When a neutral selenium vacancy (V_Se) in ordered ZrS1.5Se0.5 (P-3m1) (36-atom simulation cell, with respect to the elemental phases) is calculated with PBE+D3(BJ), the ΔEf is 3.00 eV.